DFT results

PET-OMat-S (machine-learned potential) run on BiSb in P2₁/m finished: formation energy from the elements = 0.0 eV per atom
SevenNet-0 (machine-learned potential) run on NiIrSi₂ in Pmc2₁ finished: formation energy from the elements = -0.6 eV per atom
PBEsol run on high-pressure rhombohedral KO₃Cl finished: formation energy from the elements = -0.8 eV per atom; vs measured: KO3Cl (monoclinic, P21/m): formation enthalpy = -93.5 kcal/mol (298 K)
PBEsol run on Hg₄TeSe₃ in P4̄3m (remark: doubtful) finished: formation energy from the elements = -0.2 eV per atom